Calculated properties

Q: What does HSE06 give for the point defect Na(Ga) in hexagonal gallium mononitride (charge -1, spin 1/2, about Cs symmetry, nucleus: N with 3 Ga at 1.94 to 1.95 Å and 1 Na at 2.26 Å, with the most spin)?
A: The nitrogen-14 hyperfine interaction tensor eigenvalue closest to zero is -9.70 MHz, the ¹⁴N principal hyperfine coupling constant (middle by magnitude) is -9.75 MHz, the A(¹⁴N) principal value (largest in magnitude) is 102 MHz and the core contribution to A_iso(¹⁴N) is -37.8 MHz.

Task: estimate the transition-state theory on optB88-vdW//r2SCAN+rVV10 (no better than guessing on published processes) result for the initial uptake of AlCl3 after the inhibitor aniline (100 Pa; a full layer wherever it stays) on bare W(110) versus amorphous SiO2 with 4.1 OH per nm² (precursor at 10 Pa) (remark: r2SCAN+rVV10 missed its lab check on sticking probabilities; first steps on ideal surfaces, not a film's selectivity; one patch of a glass that a learned potential made; the reference surface relaxed to a lower form; the slab has a lower form; this approach missed its lab check on selectivity; uptake on SiO2 may be too high; uptake on W(110) may be too high).
Answer: log10 of the uptake rate ratio of W(110) to SiO2 at 150 °C 0.0, log10 of the uptake rate ratio of W(110) to SiO2 at 250 °C 0.0 and log10 of the uptake rate ratio of W(110) to SiO2 at 350 °C 0.0

Task: estimate the rev-vdW-DF2 result for Al(CH3CH(CH2)CH3)Cp adsorbed on Al-terminated γ-TiAl(110) (remark: this method missed its lab check).
Answer: formation energy relative to Al(s), CH4(g) and H2(g) 7.06 eV

Q: What does optB88-vdW//rev-vdW-DF2 give for the reaction CH3CH2CH3* → CH3CH2CH2* + H* on Ni/Si-terminated NiSi(111) (remark: not checked against measurements)?
A: The energy of reaction with all species adsorbed separately is -0.85 eV.

Q: What does r2SCAN+rVV10 give for the band of the umbrella of CH3 bonded to O (mixed with the scissor of CH2 bonded to two C; 3 modes per cell) at the reacting site after the step O-H* + Si(nPr)(OMe)3 → O-Si(nPr)(OMe)2* + MeOH on amorphous SiO2 with 4.1 OH per nm² (1.5 nm² cell) (remark: such values missed their lab check in r2SCAN+rVV10; one small patch, and a learned potential made the glass; the product may have lower forms)?
A: The ν̃_harm of the band's lowest-wavenumber component is 1473 cm^-1 and the harmonic frequency ω of the band's highest-frequency mode is 1478 cm^-1.

Task: estimate the rev-vdW-DF2 result for the elementary step AlH(CH3)2Cl* + Rh(CO)2* → Al(CH3)2Cl* + RhH(CO)2* on Al/Rh-terminated RhAl(110) (remark: this method missed its lab check; a bond is so stretched that an adsorbate may be little more than its pieces; the saddle has no imaginary mode on a rigid slab; the barrier may be far too high, as the path may not begin at the reactant's lowest pose).
Answer: E_act vs. separately adsorbed reactants 0.93 eV

Task: estimate the r2SCAN+rVV10 result for the reaction MoCl5 → MoCl4* + Cl* at a full inhibitor layer of butanethiol (bound by BuSH → C4H9S* + ½ H2; 5.7 per nm²) on bare Ru(0001) surface (supercell area of 1.57 nm²) (remark: not checked against measurements; the inhibitors move aside, over an unknown barrier; the top may be a constrained point on the way into the layer).
Answer: transition-state energy relative to the separated reactants 0.31 eV and change in transition-state energy due to the inhibitor (inhibited − uninhibited, most favorable site on each) 6.13 eV

Task: estimate the ωB97X-D3(BJ) result for gaseous SeH(OEt)⁺ (doublet, cation of: ethoxohydridoselenium) (remark: the ion is at best metastable).
Answer: center–ligand internuclear distance R(Se–H) 1.476 Å, Se-O internuclear distance 1.707 Å and ∠H–Se–O 92 degrees

Q: What does ωB97X-D3(BJ) give for gaseous MgMeCl⁻ (doublet, anion of: chloro(methyl)magnesium)?
A: The Mg-C internuclear distance is 2.141 Å, the Mg-Cl internuclear distance is 2.324 Å and the ∠C–Mg–Cl is 119 degrees.

Task: estimate the r2SCAN+rVV10 result for the reaction O-H* + Ru(EtCp)2 → O-Ru(EtCp)* + EtCpH (Ru(EtCp)2 = bis(ethylcyclopentadienyl)ruthenium) on OH-terminated 4H-SiC(0001) (one OH per surface Si atom) (supercell area of 0.98 nm²) (remark: crowded by its periodic images; on the hexagonally stacked one of this polytype's two terraces; the saddle covers only part of the step).
Answer: H–C separation at the saddle point for the bond that forms 1.09 Å, Ru–O separation at the saddle point for the bond that forms 2.43 Å, O–H separation at the saddle point for the bond that breaks 2.34 Å, Ru-C interatomic distance at the TS geometry (min. of 5 bonds broken in the reaction) 2.19 Å, longest ruthenium–carbon distance in the transition state among the 5 such bonds broken in the reaction 3.02 Å and minimum possible magnitude of the transition state's imaginary frequency 78 cm^-1

Task: estimate the r2SCAN ΔSCF on r2SCAN+rVV10 geometries result for a surface N atom (bonded to 2 H and Si, and to Hf of the adsorbate; donating an H bond to N; level with the adsorbate-free surface's top heavy atom) beside intact adsorbed Hf(OEt)4 on β-Si3N4(0001) with 6.0 NH2 and 6.0 NH per nm² (coverage 0.67 per nm²) (remark: its lab check passed, but had no case like this).
Answer: N 1s binding energy (referenced to the vacuum level of the adsorbate-free surface, calibrated to one measured line) 402.41 eV, N 1s BE shift from the substrate signal 1.99 eV, initial-state contribution to the substrate-referenced nitrogen 1s binding-energy shift 1.29 eV and final-state contribution to the N 1s core-level shift relative to the substrate peak 0.70 eV

Q: What does PBEsol give for cobalt disilicide (Fm-3m) (CaF2-type, (111) biaxial tension, equal in-plane strains, zero out-of-plane normal stress) (remark: past the first instability in r2SCAN)?
A: The mean in-plane Cauchy stress at a biaxial strain of 6% is 18.1 GPa, the mean in-plane Cauchy stress at a biaxial strain of 8% is 22.0 GPa, the mean in-plane Cauchy stress at a biaxial strain of 10% is 25.5 GPa, the mean in-plane Cauchy stress at a biaxial strain of 12% is 28.4 GPa, the mean in-plane Cauchy stress at a biaxial strain of 14% is 30.4 GPa and the mean in-plane Cauchy stress at a biaxial strain of 16% is 31.4 GPa.

Task: estimate the ωB97M-V/SMD//B3LYP-D4 result for the aqueous cleavage of the Si-F bond of Si(OSiH3)(OH)2-F (a cluster model of fluorinated SiO2) by acid hydrolysis with H3O⁺ (3 extra explicit H2O, [etchant] = 1 M, associative pathway) (remark: this method missed its lab check; probably too high, as the hydronium must stay beside the bond).
Answer: gas-phase electronic energy component of the Gibbs free energy of activation at 25 °C 87.2 kJ mol⁻¹, implicit solvation contribution to the free energy barrier at 25 °C -52.1 kJ mol⁻¹, zero-point vibrational energy (ZPVE) contribution to the Gibbs energy of activation at 25 °C 7.5 kJ mol⁻¹, thermal enthalpy contribution to the Gibbs free energy of activation at 25 °C -7.2 kJ mol⁻¹ and -TΔS term in the Gibbs free energy barrier at 25 °C 66.0 kJ mol⁻¹

Q: What does HSE06 on r2SCAN geometries give for P63mc 4H-SiC with 6.25% Sb occupancy of the Si sublattice (3.0×10²¹ cm⁻³) (charge-neutral periodic doping, quasicubic site bonded to 4 carbon atoms, cell fixed to the undoped r2SCAN lattice, dopant site symmetry 3m, no spin-orbit interaction) (remark: this method missed its lab check; another form is close in energy, and other methods may prefer it)?
A: The calculated shift in bandgap energy from the undoped to the doped crystal (host-like band edges) is -0.172 eV.

Task: estimate the optB88-vdW on rev-vdW-DF2 geometries result for an ordered monolayer of the carboxylic acid C9H18O2 (R-COOH → RCOO* + ½ H2, R = octyl) on pristine Cu(100) (grafting density 5.26 molecules/nm², 2 per simulation cell) (remark: this kind of calculation missed its lab check; such changes were mostly too negative; noisy by about 0.05 eV).
Answer: work function shift ΔΦ on coating -0.73 eV

Task: estimate the HSE06//r2SCAN+rVV10 result for the reaction H(surface) + 1/2 F2(g) → F(surface) + 1/2 H2(g) on silicon (111), monolayer hydrogen-terminated (one H per top Si atom), after 2.6 H per nm² are replaced by fluorine (cell area 1.15 nm²) (remark: r2SCAN+rVV10 missed its lab check on metals).
Answer: mean differential reaction energy over the range from zero to this coverage -3.73 eV